Compound & Space group & Case & Functional & Remark & Average phonon-defect scattering rate at 1.5 THz [ns⁻¹] & Average phonon-defect scattering rate at 2 THz [ns⁻¹] & Average phonon-defect scattering rate at 3 THz [ns⁻¹] & Average phonon-defect scattering rate at 4 THz [ns⁻¹] & Average phonon-defect scattering rate at 6 THz [ns⁻¹] & Average phonon-defect scattering rate at 8 THz [ns⁻¹] \\
\hline
α-Ga2O3 & R-3c & Cr on Ga's site, neutral, 3 unpaired electrons, 1e20 defects/cm³ & HSE06 (partly with r2SCAN force constants) + T-matrix and Boltzmann transport & the same calculation in r2SCAN missed its lab check; leaves out scattering by the defect's spin or reorientation & 0.16 & 0.51 & 2.8 & 15 & 33 & 30 \\